Calculated properties

reaction [Mo(H$_2$O)$_6$]³⁺ + C$_2$H$_4$O$_7$P$_2$⁴⁻ = [Mo(C$_2$H$_5$O$_7$P$_2$)(OH)(H$_2$O)$_3$]⁻ + 2 H$_2$O in water, ligand, in any protonation state: 1-hydroxyethane-1,1-diphosphonate by PBE0-D3(BJ)/SMD//B3LYP-D4 with no outer waters (remark: the same calculation in ωB97M-V/SMD missed its lab check; the method's mean absolute error on like measurements is 10.0 log units) → binding constant expressed as log10 K at 25 °C 50.7
the aqueous equilibrium [Co(C6H5N3)(H2O)5]²⁺ + C6H5N3 ⇌ [Co(C6H5N3)2(H2O)4]²⁺ + H2O, ligand, in any protonation state: benzotriazole by ωB97M-V/SMD//B3LYP-D4 with no outer waters (remark: this method missed its lab check; the method's mean absolute error on like measurements is 9.3 log units) → binding constant expressed as log10 K at 25 °C 1.9, standard Gibbs free energy of reaction at 25 °C -10.9 kJ mol⁻¹
reaction [Mg(H$_2$O)$_6$]²⁺(aq) + Br⁻(aq) ⇌ [MgBr(H$_2$O)$_5$]⁺(aq) + H$_2$O by ωB97M-V/SMD//B3LYP-D4 with 12 explicit outer waters (remark: this method missed its lab check; the method's mean absolute error on like measurements is 2.5 log units) → binding constant expressed as log10 K at 25 °C -2.6, standard Gibbs free energy of reaction at 25 °C 15.0 kJ mol⁻¹
conversion of aqueous [Cu(H$_2$O)$_6$]²⁺ to [Cu(C$_9$H$_6$NO)(H$_2$O)$_4$]⁺ with uptake of one C$_9$H$_6$NO⁻ and loss of 2 H$_2$O, ligand, in any protonation state: 8-hydroxyquinolinate by ωB97M-V/SMD//B3LYP-D4 with no outer waters (remark: this method missed its lab check; the method's mean absolute error on like measurements is 9.3 log units) → binding constant expressed as log10 K at 25 °C 22.6, standard Gibbs free energy of reaction at 25 °C -128.8 kJ mol⁻¹
aqueous complex-formation reaction Cu(H$_2$O)$_4$⁺ + C$_6$H$_8$N$_3$O$_2$⁻ = Cu(C$_6$H$_8$N$_3$O$_2$)(H$_2$O)⁰ + 3 H$_2$O, ligand, in any protonation state: L-histidinate by ωB97M-V/SMD//B3LYP-D4 with 12 explicit outer waters plus a DLPNO-CCSD(T) correction found without them (remark: the same calculation in ωB97M-V/SMD missed its lab check; the method's mean absolute error on like measurements is 2.3 log units) → binding constant expressed as log10 K at 25 °C 12.6
aqueous complex-formation reaction Zn(C$_5$H$_7$O$_2$)(H$_2$O)$_4$⁺ + C$_5$H$_7$O$_2$⁻ = Zn(C$_5$H$_7$O$_2$)$_2$(H$_2$O)$_2$⁰ + 2 H$_2$O, ligand, in any protonation state: acetylacetonate by PBE0-D3(BJ)/SMD//B3LYP-D4 with no outer waters (remark: the same calculation in ωB97M-V/SMD missed its lab check; the method's mean absolute error on like measurements is 10.0 log units) → binding constant expressed as log10 K at 25 °C 11.1
reaction [Zn(H$_2$O)$_6$]²⁺ + C$_7$H$_3$NO$_4$²⁻ ⇌ [Zn(C$_7$H$_3$NO$_4$)(H$_2$O)$_4$] + 2 H$_2$O in aqueous solution, ligand, in any protonation state: dipicolinate by LC-ωPBE-D3(BJ)/SMD//B3LYP-D4 with no outer waters (remark: the same calculation in ωB97M-V/SMD missed its lab check; the method's mean absolute error on like measurements is 10.4 log units) → binding constant expressed as log10 K at 25 °C 16.0
the aqueous equilibrium [Rh(H2O)6]³⁺ + C3H3N2⁻ ⇌ [Rh(C3H4N2)(OH)(H2O)4]²⁺ + H2O, ligand, in any protonation state: imidazole by r2SCAN-D4/SMD//B3LYP-D4 with 12 explicit outer waters (remark: the same calculation in ωB97M-V/SMD missed its lab check; the method's mean absolute error on like measurements is 2.9 log units) → binding constant expressed as log10 K at 25 °C 24.7